First-principles data

* Ru at the Σ9 (114)[1-10] symmetric tilt grain boundary in bcc Mo, solute in place of Mo, solute density per area 1.19 nm⁻²: r2SCAN + Landauer transport (remark: this method missed its lab check on pure metals' clean boundaries; may not be converged) solute-induced increase in specific grain boundary resistance 0.031 fΩ m², Sharvin-corrected specific resistance 0.922 fΩ m², average reflection probability R 53.1 %, area-normalized Landauer conductance 0.5763 ×10¹⁵ S/m²
* H at the Σ13 (320)[001] symmetric tilt grain boundary in fcc Cu, interstitial, 4.34 solute atoms per nm²: PBEsol + Landauer transport (remark: the same calculation in r2SCAN missed its lab check on pure metals' clean boundaries; may not be converged) solute-induced increase in specific grain boundary resistance 0.068 fΩ m², Sharvin-corrected specific resistance 0.184 fΩ m², average reflection probability R 17.7 %, area-normalized Landauer conductance 0.9614 ×10¹⁵ S/m²
* Mn substituting for Al at the Σ3 (111)[1-10] symmetric tilt grain boundary in CsCl-type NiAl, solute coverage of 3.52 nm⁻²: LDA + Landauer transport (remark: the same calculation in r2SCAN missed its lab check on pure metals' clean boundaries; what a magnetic solute adds depends strongly on the functional; may not be converged) solute-induced increase in specific grain boundary resistance 0.33 fΩ m², Sharvin-corrected specific resistance 1.01 fΩ m², average reflection probability R 52.2 %, area-normalized Landauer conductance 0.5183 ×10¹⁵ S/m²
* H solute at the (10-12)[1-210] STGB in hcp Ru, interstitial solute, areal density 2.92 nm⁻²: r2SCAN + Landauer transport (remark: this method missed its lab check on pure metals' clean boundaries; may not be converged) solute-induced increase in specific grain boundary resistance -0.001 fΩ m², Sharvin-corrected specific resistance 0.542 fΩ m², average reflection probability R 48.5 %, area-normalized Landauer conductance 0.8946 ×10¹⁵ S/m²